At the r2SCAN+U level, ZnFe3O4 [P42/mmc] shows an enthalpy of formation of -1.45 eV/atom.

At the HSEsol level, ordered BiI₀.₅Br₀.₅ [C2/m] shows an enthalpy of formation of -0.41 eV/atom.

At the r2SCAN level, TiMn2AlC2 [P63/mmc] shows an enthalpy of formation of -0.46 eV/atom.

At the r2SCAN level, Cs3BiF6 [P21/c] shows an enthalpy of formation of -2.83 eV/atom.

At the PBE level, Li₃Ge [Cmmm] shows an enthalpy of formation of -0.31 eV/atom.

According to r2SCAN, ScTi₃N₅ [Cm] has an enthalpy of formation of -1.73 eV/atom.

According to r2SCAN+rVV10, LaAuO [P4/nmm] has an enthalpy of formation of -2.40 eV/atom.

According to r2SCAN, Na2LiAs [F-43m] has an enthalpy of formation of -0.58 eV/atom.

At the r2SCAN level, A15 V₃Al (spin-unpolarized) shows an enthalpy of formation of -0.16 eV/atom.

At the r2SCAN level, LaRhIn₂ [Cmcm] shows an enthalpy of formation of -0.77 eV/atom.

At the r2SCAN+U level, FeAuF₆ [I4/m] shows an enthalpy of formation of -1.79 eV/atom.

According to r2SCAN, CsClF₂ [Ibam] has an enthalpy of formation of -1.82 eV/atom.

At the r2SCAN level, Re₂BeSi₃ [I4/mmm] shows an enthalpy of formation of -0.40 eV/atom.

According to r2SCAN, huntite-type gadolinium chromium borate has an enthalpy of formation of -2.71 eV/atom.

At the r2SCAN level, Pd₆GeSi₂ [P-62m] shows an enthalpy of formation of -0.61 eV/atom.

According to r2SCAN+U, LiMn₅O₈ [C2/m] has an enthalpy of formation of -2.04 eV/atom.

At the r2SCAN+U level, LuCrO4 [I41/amd] shows an enthalpy of formation of -2.75 eV/atom.

According to r2SCAN+U, CaVO₃ [C2/c] has an enthalpy of formation of -2.93 eV/atom.

According to r2SCAN+rVV10, CsVTe₂ [C2/m] has an enthalpy of formation of -0.81 eV/atom.

According to r2SCAN, Na₂CoFe₂O₅ [Cc] has an enthalpy of formation of -1.63 eV/atom.

According to PBE, Sr₂NpPd₆ [P-3m1] has an enthalpy of formation of -0.52 eV/atom.

According to r2SCAN, KCr2SbO6 [P63/m] has an enthalpy of formation of -2.09 eV/atom.

At the r2SCAN level, KBaBiCl₆ [P-31c] shows an enthalpy of formation of -1.98 eV/atom.

According to r2SCAN, Na2ZrGe2O7 [P-1] has an enthalpy of formation of -2.38 eV/atom.